Simulation summary

## NiIn2O4 (No. 74)
r2SCAN results
maximum spin magnetic moment on a single atom: 1.658 Bohr magnetons
median energy of optical excitations: 6.676 eV

## breathing pyrochlore CuInCr4Se8, noncollinear tetrahedral spin configuration
LDA results
maximum spin magnetic moment on a single atom: 2.616 Bohr magnetons
E − E(FM start): 29.16 meV per Cr atom

## Zr4Ir4FeCoNi2Al4 (I-42m), +4.5% biaxial strain in the (001) plane
BEEF-vdW results
remark: doubtful
maximum spin magnetic moment on a single atom: 0.991 Bohr magnetons

## Li2MnCl4 (No. 121)
PBEsol+SOC results
maximum spin magnetic moment on a single atom: 4.331 Bohr magnetons
largest single-atom μ_orb (magnitude): 0.003 Bohr magnetons

## BaAuNiF6 (No. 5)
r2SCAN results
maximum spin magnetic moment on a single atom: 1.720 Bohr magnetons

## LaNiO6Br (No. 149)
LDA+U results
remark: not the ground state
maximum spin magnetic moment on a single atom: 1.744 Bohr magnetons

## HMnOCl (No. 36)
PBEsol results
maximum spin magnetic moment on a single atom: 4.422 Bohr magnetons

## Mg2Y2MnS6 (C2/m), on the lattice of Mg2Sc2MnS6
PBEsol results
maximum spin magnetic moment on a single atom: 4.192 Bohr magnetons

## C6H18Cr2N12 (No. 148), +1.6% axial strain along [1-100] at fixed cross-section
HSE06 results
maximum spin magnetic moment on a single atom: 2.734 Bohr magnetons

## CuMnGaS3 (No. 1), udud magnetic order
r2SCAN results
maximum spin magnetic moment on a single atom: 4.241 Bohr magnetons
energy difference ΔE with respect to the FM-initialised solution: -5.335 meV per Mn atom

## U3O8 (P-31m)
HSE12s results
maximum spin magnetic moment on a single atom: 0.899 Bohr magnetons

## SnReF6 (No. 148), keeping the PbReF6 lattice
LDA results
maximum spin magnetic moment on a single atom: 2.427 Bohr magnetons